{"formula": "amorphous In-Ga-Zn oxide (In:Ga:Zn = 3:1:2)", "case": "O atom (bonded to 3 In and 1 Zn at 2.01 to 2.33 Å), defect-free, quenched sample 1", "xc": "LAK on r²SCAN geometries", "remark": "such values missed their lab check; a learned potential made the glass", "quadrupole coupling C_Q of ¹⁷O [MHz]": 3.63}
{"formula": "Al2O3 (amorphous, 7.2 surface F per nm²)", "case": "surface F atom (bonded to 2 Al; 1.3 Å below the surface's top heavy atom; one of 2 alike)", "xc": "r²SCAN ΔSCF on r²SCAN+rVV10 geometries", "remark": "its lab check passed, but had no case like this; one small patch, and a learned potential made the glass; the surface is metastable, as it has a lower form", "core-level F 1s binding energy (from the vacuum level, calibrated to one measured line) [eV]": 693.33}
{"formula": "cubic Y2O3", "case": "Zr-on-Y substitution (Zr_Y), in its lowest form at each charge", "xc": "DD-r²SCAN", "remark": "not checked against measurements", "lowest principal value of the elastic dipole (positive if it expands the crystal) (charge +1, Fermi level at the valence band top) [eV]": -8.2, "middle principal value of the elastic dipole (positive if it expands the crystal) (charge +1, Fermi level at the valence band top) [eV]": -7.3, "highest principal value of the elastic dipole (positive if it expands the crystal) (charge +1, Fermi level at the valence band top) [eV]": -5.9}
{"formula": "α-AlF3(11-20)", "case": "ligand transfer F* + TiCl4 → Cl* + TiFCl3, which hands Cl to a top Al atom (originally bonded to 5 F), 1.39 nm² cell", "xc": "transition-state theory on rev-vdW-DF2//r²SCAN+rVV10", "remark": "r2SCAN+rVV10 missed its lab check on barriers; a higher saddle may lie on the way; a ligand has nearly transferred in the adsorbed state; a lower path may exist; the products lie above the transition state", "log10 of the rate constant of crossing the barrier in s⁻¹ (from the adsorbed state, 150 °C)": 6.6, "log10 of the rate constant of crossing the barrier in s⁻¹ (from the adsorbed state, 250 °C)": 7.6, "log10 of the rate constant of crossing the barrier in s⁻¹ (from the adsorbed state, 350 °C)": 8.3}
{"formula": "reaction cyclo[CH(SiH3)CHCHCHCH]* → (Cp)* + SiH3* on Sc/Si-terminated ScSi(010) (axes c < a < b)", "xc": "harmonic transition-state theory on RPBE//rev-vdW-DF2", "remark": "the program warned about an electronic state", "log10 of the forward rate constant in s⁻¹ (200 °C)": 9.4, "log10 of the forward rate constant in s⁻¹ (300 °C)": 10.1, "log10 of the forward rate constant in s⁻¹ (400 °C)": 10.6}
{"formula": "pre-reactive complex in the gas-phase reaction of TaF5 with (CH3)2NNH2 forming Ta(CH3N(CH3)NH)F4 and HF", "case": "singlet", "xc": "PW6B95-D3(BJ)//ωB97X-D3(BJ)", "remark": "not checked against measurements", "enthalpy at 298 K relative to the separated reactants [kJ/mol]": -136.0}
{"formula": "gas-phase dissociative ionization e⁻ + Si(tBu)F2 → SiF2⁺ + tBu + 2 e⁻", "xc": "CCSD(T)//ωB97X-D3(BJ)", "remark": "not checked against measurements", "thermochemical threshold energy at 0 K [eV]": 12.18}
{"formula": "α-cristobalite SiO2(101) with 4.9 single silanols per nm²", "case": "surface O atom (bonded to H and Si, and to La of the adsorbate; donating an H bond to O; 0.4 Å below the adsorbate-free surface's top heavy atom) beside the adsorbed product of the step La-O-H* + HfCl4 → La-O-HfCl3* + HCl (earlier: LaCp3 binds at O-H and loses Cp as CpH, then H2O replaces the grafted group's Cp with OH, releasing CpH (twice)), coverage 0.61 per nm²", "xc": "r²SCAN ΔSCF on r²SCAN+rVV10 geometries", "remark": "its lab check passed, but had no case like this; the product may have lower forms", "core-level O 1s binding energy (from the vacuum level of the adsorbate-free surface, calibrated to one measured line) [eV]": 538.02, "core-level O 1s binding-energy shift (relative to the substrate's own line) [eV]": 0.05, "initial-state part of the O 1s shift (relative to the substrate's own line) [eV]": -0.02, "final-state (screening) part of the O 1s shift (relative to the substrate's own line) [eV]": 0.07}
{"formula": "an isolated pair of neutral Co and Rb atoms", "case": "lowest electronic state found, spin-unrestricted", "xc": "scalar-relativistic r²SCAN", "net number of unpaired spins (0.7 Å apart)": 2, "net number of unpaired spins (0.8 Å apart)": 0.00, "net number of unpaired spins (0.9 Å apart)": 0.00, "net number of unpaired spins (1 Å apart)": 0.00, "net number of unpaired spins (1.1 Å apart)": 0.00, "net number of unpaired spins (1.2 Å apart)": 0.00}
{"formula": "bare (-111) surface of monoclinic HfO2", "case": "C atom (in C9H24HfN3; bonded to 3 H and N; C-N 1.46 Å) of the adsorbed product of the step Hf(NEtMe)4 → Hf(NEtMe)3* + NEtMe*, coverage 0.76 per nm²", "xc": "r²SCAN ΔSCF on r²SCAN+rVV10 geometries", "remark": "its lab check passed, but had no case like this; the product may have lower forms", "core-level C 1s binding energy (from the vacuum level of the adsorbate-free surface, calibrated to one measured line) [eV]": 290.46}
{"formula": "the aqueous equilibrium [Al(HO2)2(H2O)4]⁺ + HO2⁻ ⇌ [Al(HO2)3(H2O)3] + H2O", "case": "ligand, in any protonation state: peroxide", "xc": "LC-ωPBE-D3(BJ)/SMD//B3LYP-D4 with no outer waters", "remark": "the same calculation in ωB97M-V/SMD missed its lab check; the method's mean absolute error on like measurements is 8.8 log units", "log10 of the binding constant at 25 °C": 12.7}
{"formula": "Rh", "sg": "Fm-3m", "case": "F hopping between interstitial positions, under 1 bar each of HF and H2, as if the solution stayed dilute and no compound formed", "xc": "r²SCAN+rVV10 + harmonic transition-state theory on rescaled r²SCAN geometries and vibrations", "remark": "not checked against measurements", "log10 of the permeability in atoms/(m s) (100 °C)": -66.8, "log10 of the permeability in atoms/(m s) (400 °C)": -29.3, "log10 of the permeability in atoms/(m s) (800 °C)": -11.8}
{"formula": "amorphous InGaZnO4", "case": "Ga atom (bonded to 4 O; to 5 O without the defect; 2.49 Å from the defect) at an O vacancy holding two H (charge 0; as two H on metals; the missing O was bonded to 2 Ga and 1 Zn; nearest metals Ga at 1.9 Å, Zn at 2.1 Å, Ga at 2.5 Å, Ga at 3.1 Å and Zn at 3.4 Å)", "xc": "r²SCAN", "remark": "not checked against measurements; a learned potential made the glass; with the core hole its sign may differ", "initial-state Ga 1s binding-energy shift (relative to its element's mean in the defect-free film) [eV]": 0.53, "initial-state Ga 1s binding-energy shift (relative to the same atom without the defect) [eV]": 0.38}
{"formula": "NH2- and H-covered (10-10) face of GaN (one NH2 on each topmost gallium, one H on each topmost nitrogen)", "case": "etch step *Ga + *NH2 + HF(g) → *Ga-F + NH3(g) (HF turning NH2 into NH3), 0.99 nm² cell", "xc": "RPBE//r²SCAN+rVV10", "remark": "not checked against measurements; a barrierless path may exist; a higher saddle may lie on the way; the saddle covers only a later part of the step; the saddle covers only part of the step", "reverse barrier (from the adsorbed products) [eV]": 0.99}
{"formula": "the gas-phase reaction AlEt2Cl + H2O → AlEtCl(OH) + C2H6", "xc": "PBE0-D3(BJ)", "remark": "not checked against measurements", "reaction enthalpy at 298 K [kJ/mol]": -138.8, "reaction entropy at 298 K and 1 bar [J/(mol K)]": 0}
{"formula": "dissociation of adsorbed SiFCH3 into adsorbed SiCH3 and adsorbed F on the Ru/Si-terminated (110) surface of CsCl-type RuSi", "xc": "optB88-vdW//rev-vdW-DF2", "remark": "not checked against measurements", "reaction energy (each species adsorbed separately) [eV]": 0.64}